* α-Al2O3 in R-3c, C on Al's site next to Mg on Al's site, charge -1, spin 1/2, about C1 symmetry, nucleus: Al with 6 O at 1.76 to 2.08 Å, 2.9 Å from the atom with the most spin: DD-PBE0 on HSE06 geometries (remark: the isotropic part lacks core polarization) isotropic component of the aluminum-27 hyperfine interaction 13.6 MHz, ²⁷Al anisotropic hyperfine constant b (A∥ = a + 2b) 1.53 MHz
* wurtzite AlN in P63mc, Zn on Al's site next to Zn on Al's site, charge -1, spin 1/2, about Cs symmetry, nucleus: Al with 4 N at 1.87 to 1.91 Å, 4.36 Å from the atom with the most spin, mean of 2 alike: r2SCAN on HSE06 geometries (remark: the isotropic part lacks core polarization) isotropic component of the aluminum-27 hyperfine interaction -5.08 MHz, ²⁷Al anisotropic hyperfine constant b (A∥ = a + 2b) 0.57 MHz